DFT results

| compound | space group | case | functional | result |
|---|---|---|---|---|
| ZrV2B2 | I4/mmm | Nb substituting for V, 1 in 10 | N12 | DOS near E<sub>F</sub> (about ±0.4 eV) 0.523 states/eV per atom |
| Ag<sub>2</sub>MoBr<sub>6</sub> | R-3, #148 | atomically thin sheet, thickness of 2 layers | r²SCAN+rVV10 | mean distance to the closest neighbouring atom 2.624 Å; vertical height h between the lowest and highest atoms 8.962 Å; average layer spacing d<sub>avg</sub> 5.955 Å |